Calculated properties

Formula & Space group & System & Theory & Remark & Result \\
\hline
vacancy-compensated La-doped Pca2₁ Hf0.5Zr0.5O2, La on 6.25% of cation sites and vacancies on 1.56% of O sites & - & stress-free, one quasi-random Hf15Zr15La2O63 cell, single domain, axis 1 the long one and 3 along the polarization as counted from fluorite & r²SCAN+rVV10 & not checked against measurements & elastic constant C44 87 GPa; elastic constant C55 81 GPa; elastic constant C66 114 GPa \\
ZnInGaO4 & R3m & Co on Ga's site, ordered model, neutral, 2 unpaired electrons, 1e20 defects/cm³, 300 K, relaxation-time approximation & PBEsol (partly with r²SCAN force constants) + T-matrix and Boltzmann transport & the same calculation in r2SCAN missed its lab check; leaves out scattering by the defect's spin or reorientation; the real, disordered material conducts heat much less well & phonon frequency (below which 50% of the heat is carried) 1.7 THz; phonon mean free path (below which 50% of the heat is carried) 170 nm \\
amorphous In-Ga oxide (In:Ga = 1:1) & - & O atom (bonded to 3 Ga at 1.86 to 1.94 Å), defect-free, quenched sample 1 & r2SCAN meta-GGA & such values missed their lab check; a learned potential made the glass & quadrupole coupling C_Q of ¹⁷O 6.49 MHz; field-gradient asymmetry η 0.35 \\
Zn at the symmetric (10-11)[1-210] tilt GB in Ru (hcp) & - & 1.52 solute atoms per nm² & r2SCAN meta-GGA & this method missed its lab check & segregation energy from its most stable site in bulk Ru (negative if bound) (most stable site) -0.54 eV \\
amorphous 1:3:6 indium-gallium-zinc oxide & - & O atom (bonded to 1 Ga and 2 Zn at 1.78 to 1.97 Å), defect-free, quenched sample 2 & r2SCAN meta-GGA & such values missed their lab check; a learned potential made the glass & quadrupole coupling C_Q of ¹⁷O 4.76 MHz; field-gradient asymmetry η 0.81 \\
polar orthorhombic (Pca21) Hf0.5Zr0.5O2 with V on 6.25% of the cation sites and N on 3.12% of the anion sites & - & stress-free, one quasi-random Hf15Zr15V2O62N2 cell & r²SCAN+rVV10 & - & effective coordination number of O 3.3; mean bond length of O 2.123 Å; effective coordination number of N 1.0; mean bond length of N 1.640 Å \\
gas-phase dissociation ZnHPh → ZnPh + H & - & - & PBE0-D3(BJ)//ωB97X-D3(BJ) & not checked against measurements & bond dissociation energy at 0 K 3.22 eV \\
unsupported 6-cation-layer HfO2 (100) slab cleaved from the monoclinic P21/c phase & - & with 2 HCl taken up on each face per 27 Å² cell & r²SCAN+rVV10 & the same calculation in HSE06 missed its lab check; sensitive to the arrangement of H; the k-mesh can miss a band edge & ionisation energy (from the bulk band edge, mean of both faces) 8.62 eV \\
Al(CH3)Br2(ads) → AlBr2(ads) + CH3(ads) on Al3Ti(110) with Al termination & - & - & harmonic transition-state theory on r²SCAN+rVV10//rev-vdW-DF2 & the same calculation in rev-vdW-DF2 missed its lab check on barriers & log10 of the forward rate constant in s⁻¹ (200 °C) 8.5; log10 of the forward rate constant in s⁻¹ (300 °C) 9.2; log10 of the forward rate constant in s⁻¹ (400 °C) 9.6; log10 of the backward rate constant in s⁻¹ (300 °C, per site at unit coverages) 11.8; log10 of the reaction probability per collision from the gas (300 °C) 0.0 \\
gas-phase reaction BBr3 + CH3OH → BBr2OCH3 + HBr & - & - & PW6B95-D3(BJ)//ωB97X-D3(BJ) & the same calculation in ωB97M-V missed its lab check on activation energies & activation enthalpy at 298 K (from separated reactants, singlet path) 10.7 kJ/mol \\
HCN adsorbed on the Si-terminated TaSi2(10-12) surface & - & - & optB88-vdW//rev-vdW-DF2 & the same calculation in rev-vdW-DF2 missed its lab check on binding energies & harmonic free energy of adsorption at 10 Pa (200 °C) -0.72 eV; harmonic free energy of adsorption at 10 Pa (300 °C) -0.45 eV; harmonic free energy of adsorption at 10 Pa (400 °C) -0.18 eV \\
(0001)-oriented α-Al2O3 with a bare surface & - & band of the rock of CH3 bonded to Si (the highest in wavenumber of 3 such; 3 modes per cell) at the reacting site after the step SiMe3(NMe2) → SiMe3* + NMe2*, 1.4 nm² cell & rev-vdW-DF2 & not checked against measurements; the product may have lower forms & infrared intensity (per cell, field normal to the surface) 43 km/mol \\
reaction Rh(cod)(Cp)* → Rh(cyclo[CH2CH2CHCHCH2CHCHCH])(Cp)* + H* on Rh(111) precovered with 10.2 H per nm² & - & 1.57 nm² cell, cod: 1,5-cyclooctadiene & rev-vdW-DF2 & - & C-H distance in the transition state (breaking bond) 1.57 Å; magnitude of the transition state's imaginary frequency (rigid slab) 856 cm-1; net Bader charge on the adsorbate in the transition state 0.18 e; zero-point correction to the forward barrier -0.13 eV \\
amorphous SiO2 with 4.1 OH per nm² & - & bis(cyclopentadienyl)dimethylhafnium adsorbed on a full inhibitor layer of (dimethylamino)trimethylsilane (bound by SiMe3(NMe2) + H* → SiC3H9* + C2H7N; 2.8 per nm²), less one molecule per cell,, 1.45 nm² cell & transition-state theory on r²SCAN+rVV10 & not checked against measurements; one patch of a glass that a learned potential made; the slab has a lower form; with estimated vibrations & Arrhenius activation energy of molecular desorption (250 °C) 0.66 eV; log10 of the prefactor of molecular desorption in s⁻¹ (250 °C) 17.8; log10 of the rate constant of molecular desorption in s⁻¹ (150 °C) 9.9; log10 of the rate constant of molecular desorption in s⁻¹ (250 °C) 11.4; log10 of the rate constant of molecular desorption in s⁻¹ (350 °C) 12.4 \\
ZB InP & - & Nb at the In position & r²SCAN+rVV10 with HSE06 band edges & such peaks were too low in GaN & emission peak if radiative (electron capture at charge +1) 0.61 eV \\
Si(100)-(2×1) surface with all dimers doubly occupied by Br (one per dimer atom) & - & one impact of a neutral 35 eV Ar atom, incident along the normal, aimed at a point 0.1 Å from the highest Si atom, on a line that passes 0.77 Å from Br 2.1 Å above the top and 0.10 Å from Si at the top, slab at 0 K & r²SCAN molecular dynamics & one trajectory, not a mean & kinetic energy of the atoms that stay (at the run's end, after 536 fs) 7.99 eV; gain in potential energy (at the run's end, after 536 fs) 12.30 eV; energy carried off by the damping that stands for the surrounding solid (at the run's end, after 536 fs) 10.02 eV \\